Computed values

formula  system  functional  remark  result
amorphous Al<sub>2</sub>O<sub>3</sub> with 7.2 OH/nm²  reaction [C3H4F3S]* + MoCl5 → Cl* + [C3H4F3S]MoCl4 at a full inhibitor layer of CF3C2H4SH (bound by CF3C2H4SH + OH* → C3H4SF3* + H2O; 2.7 per nm²), less one molecule per cell,, 1.11 nm² slab cell, gas phase at 10 Pa  transition-state theory on HSE06-D3(BJ)//r2SCAN+rVV10  not checked against measurements; from a constrained structure, not a true saddle; one patch of a glass that a learned potential made; the products lie above the transition state; the slab has a lower form; with estimated vibrations  log10 of the net rate per site in s⁻¹, ignoring competing reactions (250 °C) 4.1; log10 of the net rate per site in s⁻¹, ignoring competing reactions (400 °C) 4.1; log10 of the net rate per site in s⁻¹, ignoring competing reactions (550 °C) 4.0
gas-phase reaction AlClF2 → AlF2 + Cl  -  optB88-vdW//PBE0-D3(BJ)  not checked against measurements  reaction enthalpy at 298 K 459.5 kJ/mol
tetragonal (P42/nmc) ZrO2 with Y on 3.12% of the cation sites and V on 3.12% of the cation sites  stress-free, one quasi-random Zr30YVO64 cell  r2SCAN+rVV10  -  density 6.012 g/cm³; effective polar phonon frequency 230 cm-1
near-interface As dangling bond back-bonded to one Al, one Ga and one In in Al<sub>2</sub>O<sub>3</sub>/As-terminated In<sub>0.5</sub>Ga<sub>0.5</sub>As(001)  1.1 Å into the In0.5Ga0.5As from interface 1, the upper As-terminated (001) face of In0.5Ga0.5As against Al2O3, total charge 0, reaction: among the atoms of As• + HF, a step that breaks F-H and forms As-H  r²SCAN  one path at one site in one model; not checked against measurements  energy of the initial state relative to the neutral dangling bond alone and HF in the gas -0.01 eV; energy of the final state relative to the neutral dangling bond alone and HF in the gas -0.73 eV; reaction energy from separated reactants to separated products 0.42 eV